DFT results

Formula	Symmetry	System	Functional	Remark	Result
gallium phosphide	F-43m, cubic	B solute atom at an Ga lattice site, coherent TB on (111),, rotation-type twin, net charge 0, vs. the equivalent bulk site	PBEsol on rescaled r²SCAN geometries (VASP)	not checked against measurements	site energy at 1.2 Å from the fault center toward the anion face (hexagonal stacking) 0.050 eV; site energy at 2.0 Å from the fault center toward the cation face (cubic stacking) -0.012 eV
BAs	F-43m	Ga on B's site at the coherent twin boundary on (111), a rotation twin, charge 0, relative to its site in the bulk	r²SCAN (VASP)	not checked against measurements	site energy at 1.1 Å from the fault center toward the anion face (hexagonal stacking) -0.097 eV; site energy at 1.7 Å from the fault center toward the cation face (cubic stacking) -0.055 eV; site energy at 3.8 Å from the fault center toward the anion face (cubic stacking) 0.012 eV; site energy at 4.5 Å from the fault center toward the cation face (cubic stacking) 0.004 eV; site energy at 6.6 Å from the fault center toward the anion face (cubic stacking) 0.000 eV